When NiRhCu intermetallic (P3m1) is calculated with r²SCAN, the V/N is 12 Å^3/atom.